formula & case & functional & remark & result \\
\hline
4-layer MoS$_2$ nanosheet with AbA–BcB–CbC–AcA interlayer registry & sites lettered from the bottom, anions in capitals & HSE06 on r²SCAN+rVV10 geometries & not checked against measurements & mean electrostatic potential at layer 2's atoms minus layer 1's (from the bottom) -43.7 mV; mean electrostatic potential at layer 3's atoms minus layer 2's (from the bottom) 0.0 mV; mean electrostatic potential at layer 4's atoms minus layer 3's (from the bottom) 43.7 mV \\
AbA BcB AbA CaC AcA polytype of 5-layer WS$_2$ & sites lettered from the bottom, anions in capitals & r²SCAN+rVV10 & not checked against measurements & mean electrostatic potential at layer 2's atoms minus layer 1's (from the bottom) -46.1 mV; electron transfer upward from layer 1 to layer 2 1.66 ×10¹² cm⁻²; mean electrostatic potential at layer 3's atoms minus layer 2's (from the bottom) 55.1 mV; electron transfer upward from layer 2 to layer 3 -1.72 ×10¹² cm⁻²; mean electrostatic potential at layer 4's atoms minus layer 3's (from the bottom) 54.5 mV; electron transfer upward from layer 3 to layer 4 -1.68 ×10¹² cm⁻² \\
5-layer stack of WSe2 in AbA CaC BcB CbC BcB stacking & sites lettered from the bottom, anions in capitals & rev-vdW-DF2 with spin-orbit coupling & not checked against measurements & mean electrostatic potential at layer 2's atoms minus layer 1's (from the bottom) 61.2 mV; mean electrostatic potential at layer 3's atoms minus layer 2's (from the bottom) 51.8 mV; mean electrostatic potential at layer 4's atoms minus layer 3's (from the bottom) 0.4 mV; mean electrostatic potential at layer 5's atoms minus layer 4's (from the bottom) -9.3 mV \\